DFT results

Formula  Space group  Case  Functional  E_f [eV/atom]
HfZnK2SeS3  Cm, monoclinic  -  DFT-r2SCAN  -1.5
Al5ZnIr6  Cmmm, orthorhombic  -  DFT-r2SCAN  -0.9
PtCo2Ge4As2  P21/c, monoclinic  -  DFT-r2SCAN  -0.2
Rh3Y5  P4/mmm, tetragonal  -  DFT-r2SCAN  -0.6
SnCd7Mg16Se8S16  P1, triclinic  -  HSEsol  -1.2
Pd3Te2  I4132, cubic  -  DFT-r2SCAN  -0.2
BiGa13As12  R3, rhombohedral  -  DFT-r2SCAN  -0.4
Zr16N16H  P-6m2  no spin  DFT-r2SCAN  -1.9
Al4MgLi2Te8  P-4, tetragonal  -  r2SCAN+rVV10  -0.7
YVO3  Pnma  -  DFT-HSE06  -3.3
Zr3O  P321  -  DFT-PBEsol  -1.4
AlNaTe2  I4/mcm, tetragonal  -  r2SCAN+rVV10  -0.8
V2Ti3As3  P63/mcm, hexagonal  -  r2SCAN+rVV10  -0.8
SnCs2Se3  Pnma, orthorhombic  -  DFT-r2SCAN  -1.1
InNaTe  Pnma, orthorhombic  -  DFT-r2SCAN  -0.6
Sr4W3O13  P-1  -  DFT-HSE06  -2.7
Mo7MnCa2Sr5NaO32  P-4, tetragonal  -  r2SCAN+rVV10  -2.6
CsGaSb4Si2S12  P-42c  -  DFT-r2SCAN  -0.6
tetragonal bismuthyl iodide  -  -  r2SCAN+D4  -1.1
Ca4SnSe4S  C2/m  -  DFT-r2SCAN  -1.9
barium borate  R-3, rhombohedral  -  r2SCAN+rVV10  -2.9
K4PdP2O8  C2/m, monoclinic  -  DFT-HSE06  -2.1
Al3BiTe6  C2/m, monoclinic  -  r2SCAN+rVV10  -0.4
Ba5Sb2O2  P4/mmm, tetragonal  -  r2SCAN+rVV10  -2.0